Simulation summary

r2SCAN+U+rVV10 run on BiTi2O5 (C2/m) finished: volumetric mass density = 6.03 g/cm³, decomposition energy (negative if stable) = 129 meV/atom
r2SCAN+rVV10 run on orthorhombic Y₂Cr₂S₅ (yttrium chromium sulfide) (Pca2₁) finished: volumetric mass density = 4.11 g/cm³, decomposition energy (negative if stable) = 25 meV/atom, atomization energy per atom = 5.23 eV per atom
r²SCAN run on orthorhombic CrTh₂N₃ (chromium thorium nitride) (Immm) finished: volumetric mass density = 10.55 g/cm³, decomposition energy (negative if stable) = -83 meV/atom, atomization energy per atom = 6.57 eV per atom, total DOS at the Fermi energy = 0.12 per eV per atom; vs expt.: density = 10.623 g/cm³ (U2CrN3 type, X-ray density)
r²SCAN run on tetragonal FeGa₂Al intermetallic (P4₂/mnm) finished: volumetric mass density = 5.98 g/cm³, decomposition energy (negative if stable) = 34 meV/atom, atomization energy per atom = 3.60 eV per atom
r²SCAN run on La2ScNiPt2C4 (P21/c) finished: volumetric mass density = 8.55 g/cm³, decomposition energy (negative if stable) = 94 meV/atom, atomization energy per atom = 6.41 eV per atom, total DOS at the Fermi energy = 0.27 per eV per atom
r2SCAN+rVV10 run on rhombohedral Bi₂GeSe₄ (R3̄m) finished: volumetric mass density = 7.08 g/cm³, atomization energy per atom = 3.21 eV per atom
r2SCAN+rVV10 run on monoclinic ZrMo₂O₆ (zirconium molybdenum oxide) (P2₁/c) finished: volumetric mass density = 6.26 g/cm³, decomposition energy (negative if stable) = 21 meV/atom, atomization energy per atom = 6.58 eV per atom, total DOS at the Fermi energy = 0.11 per eV per atom
r2SCAN+rVV10 run on monoclinic Au₄YP₂F (Pm) finished: volumetric mass density = 11.07 g/cm³, decomposition energy (negative if stable) = 126 meV/atom, atomization energy per atom = 4.43 eV per atom
r²SCAN run on Sr2AlS3 (P2) finished: volumetric mass density = 3.12 g/cm³, decomposition energy (negative if stable) = 111 meV/atom, atomization energy per atom = 4.59 eV per atom
r2SCAN+rVV10 run on CsPbVSe4 (P213), no spin finished: volumetric mass density = 5.08 g/cm³, atomization energy per atom = 3.70 eV per atom
r²SCAN run on orthorhombic GeN (Cmc2₁) finished: volumetric mass density = 4.84 g/cm³, decomposition energy (negative if stable) = 95 meV/atom, atomization energy per atom = 4.38 eV per atom
r²SCAN run on monoclinic Al₂Si (aluminum silicide) (P2₁/m), spin-unpolarized finished: volumetric mass density = 2.54 g/cm³, atomization energy per atom = 3.85 eV per atom, total DOS at the Fermi energy = 0.30 per eV per atom
r²SCAN run on orthorhombic Ti₄MoNi₃ intermetallic (Cmcm) finished: volumetric mass density = 6.89 g/cm³, decomposition energy (negative if stable) = 36 meV/atom, atomization energy per atom = 5.09 eV per atom, total DOS at the Fermi energy = 0.79 per eV per atom
r²SCAN run on orthorhombic BaAuGaSe₃ (barium gold gallium selenide) (C222₁) finished: volumetric mass density = 6.26 g/cm³, decomposition energy (negative if stable) = 46 meV/atom, atomization energy per atom = 3.77 eV per atom
r²SCAN run on CrMn2Pd (Pmma) finished: volumetric mass density = 7.68 g/cm³, decomposition energy (negative if stable) = 29 meV/atom, atomization energy per atom = 3.75 eV per atom, total DOS at the Fermi energy = 0.34 per eV per atom
r2SCAN+rVV10 run on monoclinic YSbSe₄ (P2₁/m) finished: volumetric mass density = 5.42 g/cm³, decomposition energy (negative if stable) = 34 meV/atom, atomization energy per atom = 4.01 eV per atom
r²SCAN run on monoclinic Mo₄RhB₄ (molybdenum rhodium boride) (C2/m) finished: volumetric mass density = 9.10 g/cm³, decomposition energy (negative if stable) = 32 meV/atom, atomization energy per atom = 6.32 eV per atom, total DOS at the Fermi energy = 0.49 per eV per atom
r2SCAN+rVV10 run on AgGeSiTe4 (Pbcm) finished: volumetric mass density = 5.37 g/cm³, decomposition energy (negative if stable) = 21 meV/atom, atomization energy per atom = 3.20 eV per atom
r2SCAN+rVV10 run on triclinic SnMo₂Se₅ (tin molybdenum selenide) (P1) finished: volumetric mass density = 6.45 g/cm³, decomposition energy (negative if stable) = 20 meV/atom, atomization energy per atom = 4.29 eV per atom
r2SCAN+rVV10 run on Fr2SbH (Pnma) finished: volumetric mass density = 5.74 g/cm³, decomposition energy (negative if stable) = -25 meV/atom
r2SCAN+U run on AlV3O6 (Ia-3) finished: volumetric mass density = 4.59 g/cm³, decomposition energy (negative if stable) = 15 meV/atom
r²SCAN run on triclinic Mg₃MoN₄ (magnesium molybdenum nitride) (P1) finished: volumetric mass density = 4.57 g/cm³, atomization energy per atom = 4.64 eV per atom
r2SCAN+U run on triclinic Cu₂NiWO₅ (copper nickel tungsten oxide) (P1̄) finished: volumetric mass density = 7.07 g/cm³, decomposition energy (negative if stable) = 73 meV/atom
r2SCAN+U run on rhombohedral W₄V₃Mn₈MgO₂₄ (R3) finished: volumetric mass density = 6.52 g/cm³, decomposition energy (negative if stable) = 52 meV/atom
r2SCAN+U+rVV10 run on SmCu3ScTc3O12 (R-3) finished: volumetric mass density = 6.75 g/cm³
r2SCAN+rVV10 run on monoclinic ZrSi₂S₆ (P2₁/c) finished: volumetric mass density = 2.73 g/cm³, decomposition energy (negative if stable) = 11 meV/atom, atomization energy per atom = 4.88 eV per atom
r²SCAN run on triclinic Cu₂IrO₅ (copper iridium oxide) (P1) finished: volumetric mass density = 8.08 g/cm³, decomposition energy (negative if stable) = 35 meV/atom, atomization energy per atom = 4.37 eV per atom, total DOS at the Fermi energy = 0.34 per eV per atom
r²SCAN run on tetragonal Nb₃W₅ intermetallic (P4/mmm), spin-unpolarized finished: volumetric mass density = 15.00 g/cm³, atomization energy per atom = 7.45 eV per atom, total DOS at the Fermi energy = 0.504 per eV per atom
r²SCAN run on orthorhombic Mn₂Si₃O₈ (P222₁) finished: volumetric mass density = 3.02 g/cm³, decomposition energy (negative if stable) = 43 meV/atom, atomization energy per atom = 5.98 eV per atom
r2SCAN+U run on trigonal NaCo₂F₆ (sodium cobalt fluoride) (P312) finished: volumetric mass density = 4.04 g/cm³, decomposition energy (negative if stable) = 59 meV/atom
r²SCAN run on BaMn2Cu3GeAs2 (P4mm) finished: volumetric mass density = 6.71 g/cm³, decomposition energy (negative if stable) = 113 meV/atom, atomization energy per atom = 3.75 eV per atom, total DOS at the Fermi energy = 0.37 per eV per atom
r²SCAN run on orthorhombic SbF₃ (Ama2) finished: volumetric mass density = 4.52 g/cm³, decomposition energy (negative if stable) = -81 meV/atom, atomization energy per atom = 3.78 eV per atom; vs expt.: density = 4.379 g/cm³ (orthorhombic, 294 K), cohesive energy = 3.66 eV per atom (heats of formation)